Simulation summary

At the MACE-MPA-0 (machine-learned potential) level, monoclinic Pb₂SSe₇Sn₆ in Cm, #8 shows a heat of formation of -0.46 eV/atom.

According to BEEF-vdW, triclinic BaGeNa₂SSe₃ in P1, #1 (remark: doubtful: it includes the strain energy of another functional's geometry) has a heat of formation of -1.17 eV/atom.

According to rVV10, tetragonal CS₂ (carbon disulfide) in P4₂/mnm, #136 has a heat of formation of 0.14 eV/atom.

According to SCAN+rVV10, tetragonal Al₅Co₂Ta in I4/mmm, #139 (remark: doubtful: it includes the strain energy of another functional's geometry) has a heat of formation of -0.49 eV/atom.

According to HSE06, tetragonal Cu₄MoTi₅ in P4/mmm, #123 (remark: doubtful) has a heat of formation of -0.07 eV/atom.

At the MACE-MPA-0 (machine-learned potential) level, tetragonal As₃La₂NiRh₄ in P4̄m2, #115 shows a heat of formation of -0.87 eV/atom.

According to PBEsol, trigonal AgAu₃In₂ in P3m1, #156 has a heat of formation of -0.03 eV/atom.

At the r2SCAN level, trigonal Ge₂S₃Sn₄Te₃ in P3m1, #156 shows a heat of formation of -0.21 eV/atom.

According to MACE-MPA-0+D3(BJ) (machine-learned potential), tetragonal AuLa₂LiO₂S₂ in P4̄m2, #115 has a heat of formation of -2.38 eV/atom.

According to r2SCAN, tetragonal Al₄CoNiRu₂ in P4/mmm, #123 has a heat of formation of -0.69 eV/atom.

At the PET-OMat-S (machine-learned potential) level, BaPt2As in I-42d shows a heat of formation of -0.76 eV/atom.

According to MS-B86bl, LuMn2Al5 in I4/mmm (remark: doubtful: it includes the strain energy of another functional's geometry) has a heat of formation of -0.34 eV/atom.

Measurements on AgGaTe2 (I-42d) find a formation enthalpy of -119.6 kJ/mol (298 K, EMF). According to RPA@r2SCAN, trigonal AgGaTe₂ (silver gallium telluride) in P3m1, #156 has a heat of formation of -0.13 eV/atom.

According to PET-OMAD-S (machine-learned potential), KTaN2 in Fd-3m has a heat of formation of -0.89 eV/atom.

At the SCAN level, orthorhombic Bi₄Sc₅Se in Immm, #71 (remark: doubtful: it includes the strain energy of another functional's geometry) shows a heat of formation of -0.99 eV/atom.

According to MACE-MPA-0 (machine-learned potential), tetragonal Au₂PtSc₃ in P4/mmm, #123 has a heat of formation of -0.94 eV/atom.

At the SCAN level, triclinic Br₆CsGa in P1, #1 (remark: doubtful: it includes the strain energy of another functional's geometry) shows a heat of formation of -1.18 eV/atom.

According to PET-OMAD-S (machine-learned potential), Sc4CSeS2 in Cmme has a heat of formation of -1.58 eV/atom.

According to OFR2, tetragonal Sb₅Te₂ in I4/mmm, #139 (remark: doubtful: it includes the strain energy of another functional's geometry) has a heat of formation of 0.21 eV/atom.

At the vdW-DF-C09 level, CaCdMo2O8 in I-4 (remark: doubtful: it includes the strain energy of another functional's geometry) shows a heat of formation of -2.37 eV/atom.

At the rVV10 level, monoclinic C₅H₅ClIAs in P2₁/m, #11 shows a heat of formation of -0.01 eV/atom.

According to MACE-MPA-0 (machine-learned potential), hexagonal Fe₃SnU₂ in P6₃/mmc, #194 has a heat of formation of -0.07 eV/atom.

At the vdW-DF-C09 level, trigonal Co₄In₃SbSn₂ in P3m1, #156 shows a heat of formation of 0.12 eV/atom.

According to RPA@r2SCAN, monoclinic B₃Cr₂Y₂ in C2/m, #12 has a heat of formation of -0.16 eV/atom.